{"formula": "FeTaO4", "sg": "P2/c", "xc": "PET-OMat-S (machine-learned potential)", "total-energy difference E − E_P21/c [meV per atom]": -27.61}
{"formula": "Ag2Te", "sg": "I4/mmm, #139", "xc": "DFT-PBE", "remark": "doubtful: it includes the strain energy of another functional's geometry", "total-energy difference E − E_P21/c [meV per atom]": 36.10}
{"formula": "rutile HfO2", "xc": "SevenNet-l3i5 (machine-learned potential)", "total-energy difference E − E_P21/c [meV per atom]": 21.41}
{"formula": "ZrO2", "sg": "Pca21, #29", "xc": "DFT-PBEsol", "total-energy difference E − E_P21/c [meV per atom]": 17.37}